Computed values

Task: estimate the DFT (PBEsol) result for the (110) surface plane of Au2 Cs1 Na1 in P4/mmm (film 5.6 angstroms in thickness) (remark: doubtful: it includes the strain energy of another functional's geometry).
Answer: surface energy 0.34 J/m2

Q: What does DFT (PBE) give for the (100) surface plane of S2 V1 in P42/mnm (film 14.2 angstroms in thickness) (remark: doubtful: it includes the strain energy of another functional's geometry)?
A: The surface energy is 0.25 J/m2.

Q: What does SevenNet-l3i5 (machine-learned potential) give for the (110) surface plane of N3 Sc2 Y1 in I4/mmm (film 4.6 angstroms in thickness)?
A: The surface energy is 0.82 J/m2.

Task: estimate the DFT-LDA result for the (10-10) surface of SiC in P63/mmc (9.9 Å film).
Answer: surface energy 3.67 J/m2
When SiC (hexagonal, P63mc) is measured, the mean surface energy is 3 J/m².

Task: estimate the DFT (PBEsol) result for the (001) surface plane of B20 NiSi (film 9.0 angstroms in thickness) (remark: doubtful: it includes the strain energy of another functional's geometry).
Answer: surface energy 1.34 J/m2

Q: What does PET-MAD-S 1.6 (machine-learned potential) give for the (001) surface plane of rock salt NaCl in Fm-3m (film 14.0 angstroms in thickness)?
A: The surface energy is 0.20 J/m2.
Experimentally, it has a surface energy of 0.3 J/m² ((001) face, extrapolated to 0 K, cleavage or contact angle).

Q: What does PET-OMAD-S (machine-learned potential) give for the (010) surface plane of Mo2 W1 in Cmmm (film 6.7 angstroms in thickness)?
A: The surface energy is 3.32 J/m2.

Q: What does PET-OMAD-S (machine-learned potential) give for the (11-20) surface plane of Al3 As3 Ga1 P1 in R3m (film 10.0 angstroms in thickness)?
A: The surface energy is 0.79 J/m2.

Task: estimate the MACE-MPA-0 (machine-learned potential) result for the (110) surface of Ru2Cu3Al5 in C2/m (7.9 Å film).
Answer: surface energy 1.61 J/m2

Task: estimate the PET-MAD-S 1.6 (machine-learned potential) result for the (010) surface plane of Mo3 Ta2 W1 in Amm2 (film 4.6 angstroms in thickness).
Answer: surface energy 2.81 J/m2

Task: estimate the r2SCAN meta-GGA result for the (110) surface plane of cubic Na3Bi (film 8.1 angstroms in thickness).
Answer: surface energy 0.43 J/m2

Q: What does DFT-LDA give for the (111) surface plane of body-centered cubic Ta (film 6.6 angstroms in thickness) (remark: doubtful: it includes the strain energy of another functional's geometry)?
A: The surface energy is 3.08 J/m2.
Experimentally, Ta (Im-3m) has a mean surface energy of 2.5 J/m² (at the melting point).

Task: estimate the DFT (PBEsol) result for the (100) surface plane of Ba1 Hf2 O6 Sr1 in I-42m (film 8.7 angstroms in thickness).
Answer: surface energy 1.34 J/m2

Task: estimate the DFT (PBE) result for the (11-20) surface of ScAlN2 in R-3m (4.6 Å film).
Answer: surface energy 2.83 J/m2

Task: estimate the r2SCAN meta-GGA result for the (001) surface plane of Ag1 W2 in Fmmm (film 13.9 angstroms in thickness).
Answer: surface energy 4.05 J/m2

Q: What does PET-OMat-S (machine-learned potential) give for the (110) surface plane of Fe1 Ni1 P4 in P2/m (film 10.0 angstroms in thickness)?
A: The surface energy is 0.83 J/m2.

Task: estimate the DFT (PBE) result for the (11-20) surface plane of hcp Ni in P63/mmc (film 5.0 angstroms in thickness).
Answer: surface energy 2.25 J/m2
When Ni (Fm-3m) is measured, the mean surface energy is 2.28 J/m² (crystal-vapor).

Task: estimate the DFT (PBEsol) result for the (100) surface plane of Cl1 O1 P1 Sb2 in P4/nmm (film 5.8 angstroms in thickness).
Answer: surface energy 0.44 J/m2

Q: What does DFT (PBEsol) give for the (100) surface plane of Ge1 Si1 Ti2 in C2/m (film 6.5 angstroms in thickness)?
A: The surface energy is 1.21 J/m2.

Q: What does DFT (PBEsol) give for the (010) surface plane of B1 Co1 Ni1 in Ima2 (film 9.8 angstroms in thickness)?
A: The surface energy is 3.26 J/m2.

Q: What does DFT (PBE) give for the (001) surface plane of rock salt TaC (film 13.3 angstroms in thickness) (remark: doubtful: it includes the strain energy of another functional's geometry)?
A: The surface energy is 1.38 J/m2.
Measurements on TaC (phase not stated) find a mean surface energy of 1.29 J/m² (1373 K).

Task: estimate the PET-OMAD-S (machine-learned potential) result for the (11-20) surface plane of As1 Ga1 In1 Sb1 in P3m1 (film 4.4 angstroms in thickness).
Answer: surface energy 0.34 J/m2

Q: What does DFT (PBEsol) give for the (001) surface plane of C3 Ta2 Ti1 in Immm (film 9.4 angstroms in thickness) (remark: doubtful: it includes the strain energy of another functional's geometry)?
A: The surface energy is 4.14 J/m2.

Task: estimate the PBE+D3(BJ) result for the (11-20) surface plane of Al4 As1 P3 in R3m (film 7.9 angstroms in thickness) (remark: doubtful: it includes the strain energy of another functional's geometry).
Answer: surface energy 1.06 J/m2